DFT results

HISS gives a (100) slab of iron cobalt germanide FeCo₄Ge (thickness t ≈ 15 Å (ordered-cell indices), Pt substitution at the outermost Co sites) a net magnetization of 1.44 Bohr magnetons per atom.
HSE06 gives orthorhombic strontium scandium silver telluride SrScAgTe₃ (Cmcm) a calculated band gap of 1.15 eV.
HSE06+D3(BJ) predicts that triclinic HfZrVTe₂Se₄ (P1) (remark: doubtful: it includes the strain energy of another functional's geometry) has a ΔE_f of -1.10 eV atom⁻¹.
HSE06+D3(BJ) gives a Ge_As center in triclinic AuAsS₄ (P1̄) (16.7% Ge doping) (remark: doubtful) a total spin magnetic moment of the cell of 1 μ_B and a largest local spin magnetic moment μ_spin of 0.282 μ_B.
AM05 gives Sr2PbSnO6 (P21/c) a calculated largest energy gap near the Fermi level of 1.236 eV and a calculated gap between the highest occupied and lowest unoccupied levels of 1.236 eV.
MACE-MPA-0 (machine-learned potential) gives monoclinic Sn₄BiAsP (P2₁/m) (remark: doubtful: it relaxed to a cell whose proportions differ from the given one's by over 8%) a shear modulus (VRH average) of 15.25 GPa, a Hill-averaged Young's modulus of 40.83 GPa, a Γ-point frequency of the computational cell's topmost phonon branch of 201.2 cm-1, an enthalpy of mixing ΔH_mix from the R3̄m end members Sn₄BiP₂ and Sn₄BiAs₂ of 2.129 meV atom⁻¹, a Hill-averaged Poisson ratio of 0.339 and a speed of sound (longitudinal, polycrystalline) of 2.997 km/s.
rev-vdW-DF2 gives a v_S× center (site 2 of 2) in trigonal ZrPt₂S₂Te₄ (P3m1) (36 atoms per supercell) a density of states N(E) averaged over approximately E_F ± 0.4 eV of 0.392 states/eV per atom.
WC predicts that tetragonal Ag₅Al₄ intermetallic (I4/mmm) has a density of states N(E) averaged over approximately E_F ± 0.4 eV of 0.268 states/eV per atom.
HSE06 predicts that monoclinic OsHCl₆ (C2/m) has a calculated largest energy gap near the Fermi level of 1.834 eV, a calculated gap between the highest occupied and lowest unoccupied levels of 1.834 eV and a largest local spin magnetic moment μ_spin of 1.778 μ_B.
PBEsol gives tetragonal potassium sodium niobium oxide K₂NaNbO₄ (I4̄) a shear modulus (VRH average) of 10.00 GPa, a Hill-averaged Young's modulus of 27.18 GPa, a C11 of 63.22 GPa, a C12 of 27.34 GPa and a C13 of 33.19 GPa.
PBEsol predicts that TiNi3Zn2 (P4/mmm) has an average volume per atom of 12.0 Å³/atom.
GAM predicts that orthorhombic LuNi₂Al₅ intermetallic (Immm) has a density of states N(E) averaged over approximately E_F ± 0.4 eV of 0.338 states/eV per atom.
AM05 gives a v_Nb× center in hexagonal zirconium tantalum niobium nitride ZrTa₂NbN₄ (P6̄m2) (32-atom supercell, referenced to the pure elements) (remark: doubtful: it includes the strain energy of another functional's geometry) a defect formation energy of 2.63 eV.
MS0 predicts that rhombohedral strontium lead selenide SrPbSe₂ (R3̄m) has an effective mass of electrons of 0.25 m_0.
r²SCAN gives tetragonal VPd₂Cu intermetallic (P4/mmm) a density of states N(E) averaged over approximately E_F ± 0.2 eV of 0.864 states/eV per atom.
optB88-vdW predicts that a Pd_W center in tetragonal tungstic oxide (WO₃) (P4̄2₁m) (on 1 of 8 sublattice sites) (remark: doubtful: the moment doesn't fit the electron count, so bands are partly filled on this k-mesh) has a total spin magnetic moment of the cell of 1.816 μ_B and a largest local spin magnetic moment μ_spin of 0.642 μ_B.
r²SCAN gives tetragonal IrPd₃ intermetallic (I4/mmm) a lattice parameter a of 3.906 Å and a c-axis length of 7.671 Å.
LDA gives a Pb_Mg center in orthorhombic MgGa intermetallic (Cmcm) (on 1 of 12 sublattice sites) (remark: doubtful: it includes the strain energy of another functional's geometry) an energy of substitution of 0.90 eV.
PBEsol gives the monoclinic cesium rubidium fluoride CsRb₄F₅(100) surface (C2/m) (17.4 Å thick film) a surface energy of 0.44 J/m^2.
WC predicts that the cubic hafnium germanide HfGe(001) surface (Fm3̄m) (5.4 Å thick film) (remark: doubtful: it includes the strain energy of another functional's geometry) has a surface energy of 1.12 J/m^2.
PBEsol+DMFT predicts that hexagonal manganese zinc nitride Mn₄ZnN₃ (P6₃/mmc) has a maximum dynamically screened moment of a d shell in the paramagnetic state of 4.245 μ_B and a maximum equal-time d-shell moment of 4.345 μ_B.
HSE06 predicts that orthorhombic CsRb₂TaS₂Se₂ (Fmm2) has a calculated band gap of 3.39 eV.
r²SCAN gives an Au_Cu center (site 2 of 2) in hexagonal YbCu₂ intermetallic (P6₃/mmc) (12.5% Au doping) (remark: doubtful) a c-axis length of 8.490 Å, an average nearest-neighbor distance at the 6-coordinate dopant site of 2.657 Å and a change in average atomic volume of 3.540 %.
PBEsol gives the (001) surface of Y5Ir2 (C2/c) (7.1 Å film) a density of states N(E) averaged over approximately E_F ± 0.2 eV of 1.049 states/eV per atom.
PBEsol predicts that rhombohedral barium strontium platinum germanide BaSrPtGe (R3m) has a bulk modulus K of 22 GPa.
r²SCAN predicts that a neutral Ni interstitial in TlNiGaF6 (P312) (27-atom cell) has a total spin magnetic moment of the cell of 6 μ_B and a largest local spin magnetic moment μ_spin of 1.739 μ_B.
HSE06 predicts that the tetragonal LaFeCN(100) surface (P4/nmm) (3.6 Å thick film) (remark: doubtful: it includes the strain energy of another functional's geometry) has a surface energy of 1.67 J/m^2.
r²SCAN predicts that a Ge_Al center (next to 6 Al, 4 Pt and 4 Rh) in tetragonal RhPtNiAl₃ intermetallic (P4mm) (on 1 of 12 sublattice sites) has a density of states N(E) averaged over approximately E_F ± 0.4 eV of 0.389 states/eV per atom.
r2SCAN+rVV10 predicts that a Fe_Ir center in rhombohedral strontium cobalt iridium oxide Sr₃CoIrO₆ (R3̄c) (on 1 of 4 sublattice sites) has a density of states N(E) averaged over approximately E_F ± 0.4 eV of 0.415 states/eV per atom, a spin polarisation near the Fermi level of -57.67 %, a total spin magnetic moment of the cell of 19.27 μ_B and a largest local spin magnetic moment μ_spin of 3.358 μ_B.
r2SCAN+rVV10 predicts that a v_Ni× center (site 3 of 5) in orthorhombic IrNi₅ intermetallic (Amm2) (36 atoms per supercell) has a density of states N(E) averaged over approximately E_F ± 0.4 eV of 1.235 states/eV per atom, a spin polarisation near the Fermi level of -61.92 %, a total spin magnetic moment of the cell of 26.03 μ_B and a largest local spin magnetic moment μ_spin of 0.916 μ_B.
EAM (force field) predicts that monoclinic TaAu₅ intermetallic (C2/m) (remark: doubtful: it relaxed to a cell whose proportions differ from the given one's by over 8%) has an average volume per atom of 17.4 Å³/atom.
r2SCAN+rVV10 gives the (010) surface of MgSnO2 (Ama2) (9.3 Å film) an ionization potential of 4.48 eV.